Simulation summary

formula & symmetry & system & theory & remark & result \\
\hline
ferroelectric orthorhombic HfO$_{2}$ & - & $\mathrm{Si_{Hf}}$ center, charge -1, spin 1/2, about C1 symmetry, nucleus: O with 3 Hf at 2.06 to 2.12 Å, 2.79 Å from the atom with the most spin & PBEsol on HSE06 geometries & the electron may be partly the host's own & isotropic hyperfine interaction with the oxygen-17 nucleus -21.8 MHz; ¹⁷O dipolar hyperfine coupling T (A∥ = a$_{iso}$ + 2T) -3.26 MHz; C$_{Q}$(¹⁷O) 1.35 MHz; Voronoi spin population of the atom 0.040 electrons \\
α-quartz SiO2 & P3221 & Fe on Si's site, charge 0, spin 2, about C2 symmetry, nucleus: O with 1 Si at 1.62 Å and 1 Fe at 1.74 Å, 1.74 Å from the atom with the most spin, mean of 2 alike & PBEsol on HSE06 geometries & - & isotropic hyperfine interaction with the oxygen-17 nucleus -17.0 MHz; ¹⁷O dipolar hyperfine coupling T (A∥ = a$_{iso}$ + 2T) 3.81 MHz; C$_{Q}$(¹⁷O) -4.17 MHz; Voronoi spin population of the atom 0.182 electrons \\
InGaZnO$_{4}$ & P2/m & $\mathrm{Se_{O}}$ center, Ga and Zn ordered in rows, charge +1, spin 1/2, on the O site with 2 Ga and 2 Zn at a mean 2.03 Å, about Cs symmetry, nucleus: O with 2 Ga at 1.88 Å and 1 Zn at 2.03 Å, 2.92 Å from the atom with the most spin & r2SCAN on HSE06 geometries & this charge is never the stable one; in a test radical the isotropic part was over 25% off the all-electron value & isotropic hyperfine interaction with the oxygen-17 nucleus -23.3 MHz; ¹⁷O dipolar hyperfine coupling T (A∥ = a$_{iso}$ + 2T) -7.56 MHz \\
α-Al$_{2}$O$_{3}$ & R$\bar{3}$c & $\mathrm{P_{O}}$ center, charge 0, spin 1/2, about C2 symmetry, nucleus: O with 4 Al at 1.81 to 2.12 Å, 2.79 Å from the atom with the most spin, mean of 2 alike & DD-PBE0 on HSE06 geometries & - & isotropic hyperfine interaction with the oxygen-17 nucleus -6.40 MHz; ¹⁷O dipolar hyperfine coupling T (A∥ = a$_{iso}$ + 2T) -1.88 MHz; C$_{Q}$(¹⁷O) 2.26 MHz; Voronoi spin population of the atom 0.009 electrons \\